Formula  Space group  Case  Method  Remark  CQ(⁹¹Zr) [MHz]  Asymmetry parameter η
monoclinic ZrO2  P21/c  Nb on Zr's site next to Sr on Zr's site, charge 0, spin 1/2, about C1 symmetry, nucleus: Zr with 7 O at 2.04 to 2.32 Å, 3.91 Å from the atom with the most spin  HSE06  this charge is never the stable one; the sign means little, as η is near 1  24.4  0.94